| crystal | symmetry | system | theory | remark | result |
|---|---|---|---|---|---|
| AlFe₁₄Mn | Cmmm, no. 65 | uniaxial strain ε = +0.5% along [001] | DFT (PBEsol) | - | V/N 11.0 Å^3/atom |
| AuC₂CdHf₄ | P6̄m2, no. 187 | - | WC | doubtful: it includes the strain energy of another functional's geometry | formation enthalpy -0.71 eV per atom |
| C₁₀H₈BrN₃O₂ | P2₁/m, no. 11 | under biaxial strain of -1% in the (001) plane | GW (G0W0@r²SCAN) | - | calculated energy gap 4.83 eV |
| Au₅Sc₃ | P4/mmm, no. 123 | - | DFT (PBEsol) | - | formation enthalpy -0.83 eV per atom |
| Mn₄TiW | P3̄m1, no. 164 | - | DFT (PBEsol) | - | DOS within ~0.4 eV of E_F 1.331 states/eV per atom |
| graphite (carbon) | P6₃/mmc, no. 194 | uniaxial strain ε = -0.75% along [11̄00] | r²SCAN+rVV10 | - | energy difference ΔE with respect to the unstrained lattice 1.729 meV atom⁻¹; applied uniaxial stress (σ > 0 for tension) -8.243 GPa |
| SrTaCl7 | P21/m | - | DFT (r2SCAN) | - | V/N 25.5 Å^3/atom |
| CoGeNiSi | Pm, no. 6 | under biaxial strain of +0.5% in the (001) plane | DFT (PBEsol) | - | V/N 12.3 Å^3/atom |
| InGaAs2 | Pmm2 | - | DFT (PBEsol) | - | DOS within ~0.2 eV of E_F 0.363 states/eV per atom |
| barium hexafluoronickelate(IV) | R3̄m, no. 166 | under biaxial strain of +3% in the (0001) plane | DD-r²SCANH | - | calculated lowest direct bandgap 6.097 eV |
| CuNbO₃ | P2₁/c, no. 14 | under biaxial strain of +1% in the (001) plane | HLE16 | - | absorption edge at α = 10 μm⁻¹ 1.511 eV; R at 589 nm 33.47 %; optical constant n at 589 nm 3.018; extinction coefficient k at 589 nm 1.414; optical constant n at 193 nm 1.268; extinction coefficient k at 193 nm 1.092 |
| Ca₂Co₃NiSi₄ | C222, no. 21 | - | hybrid DFT (HSE06) | - | calculated energy gap 0.00 eV |